Calculated properties

- NaMgBO3 [C2/c]: GGA-PBE directionally averaged hole effective mass (harmonic mean) 1.601 m_0
- Al2BP3 [P3m1]: SCAN directionally averaged hole effective mass (harmonic mean) 0.355 m_0
- BiPb2NbO6 [Pmm2]: r²SCAN (remark: doubtful) directionally averaged hole effective mass (harmonic mean) 1.431 m_0
- Ba10As5ClBr4 [R-3m]: AM05 (remark: doubtful) directionally averaged hole effective mass (harmonic mean) 1.560 m_0
- Cd2SSe [R3m]: GGA-PBE directionally averaged hole effective mass (harmonic mean) 0.237 m_0
- CPH6F, 2D slab: GGA-PBEsol directionally averaged hole effective mass (harmonic mean) 3.075 m_0
- Ge3Si3N8 [R3], (10-10) biaxial strain, ε = +2%: GGA-PBE (remark: doubtful) directionally averaged hole effective mass (harmonic mean) 1.289 m_0
- Al6InN7 [R-3m], at 6 GPa: BLYP directionally averaged hole effective mass (harmonic mean) 0.823 m_0
- BaLaBiCl8 [C2], uniaxial [010] strain of +2%, laterally clamped: vdW-DF-C09 directionally averaged hole effective mass (harmonic mean) 1.653 m_0
- Li2TaVO6 [R3], +3% uniaxial deformation along [0001]: optB88-vdW directionally averaged hole effective mass (harmonic mean) 2.045 m_0, energy difference ΔE with respect to the unstrained lattice 4.423 meV per atom, uniaxial stress (tension positive) 5.507 GPa
- W2SSe3 [P3m1], -0.5% uniaxial deformation along [1-100]: r²SCAN directionally averaged hole effective mass (harmonic mean) 0.745 m_0
- B2CS [R3m], P = 1.5 GPa: GGA-PBEsol directionally averaged hole effective mass (harmonic mean) 0.396 m_0
- SnGeSi2O8 [P1], (001) biaxial strain, ε = +1%: GLLB-SC (remark: doubtful) directionally averaged hole effective mass (harmonic mean) 3.271 m_0
- RbKAs2F12 [P-1], lattice fixed to that of CsKAs2F12: AM05 directionally averaged hole effective mass (harmonic mean) 5.334 m_0
- GaB3N3As [Pmm2]: revPBE+D3(BJ) (remark: doubtful) directionally averaged hole effective mass (harmonic mean) 0.399 m_0
- BiLuAl2O6 [I-42m], P = 4 GPa: GGA-PBEsol (remark: doubtful) directionally averaged hole effective mass (harmonic mean) 1.200 m_0